First-principles data

crystal; symmetry; system; functional; remark; mean electron mass [m_e]
AsI3; #148; uniaxial strain ε = +1.6% along [1-100]; PBEsol+D3(BJ); -; 0.75
PbO; Cmc21; on the lattice of SnO; rev-vdW-DF2; -; 0.28
SnGeO2; P4mm; -; rVV10; -; 0.30
In6Al2P7As; P3m1; -; LDA; -; 0.08
AgBiSeTe; R3m; -2.4% biaxial strain in the (11-20) plane; PBEsol; doubtful: the k-points may have missed a band edge, or a crossing of bands; 0.33
Mg2ZrTiO6; P4mm; -; PBE; -; 0.50
cubic perovskite PbSnO3; -; -; TASK; -; 0.26
Ti2N2O; #36; -; PBE; -; 0.94
spinel ZnIn2O4; Fd-3m; -2% uniaxial strain along [110]; PBEsol; -; 0.18
Pb2HfTiS6; #25; -; PBE; doubtful; 0.71
ScIn2AlN4; #12; -; PBEsol; -; 0.19
Lu4Ti3O12; #148; under an applied pressure of 16 GPa; rev-vdW-DF2; -; 1.30
Ba3SnTi2O9; #123; +1.6% strain along the [001] axis, no transverse cell relaxation; PBE; -; 0.67
chalcopyrite ZnSiAs2; I-42d; -; PBE+D2; -; 0.06
Cs2Ge2Cl3Br3; #8; under +2.25% shear between [001] and [010]; LDA; doubtful: the gap is so narrow that the bands may be inverted; 0.08
MgZn3S4; Pm; -; PBE; -; 0.19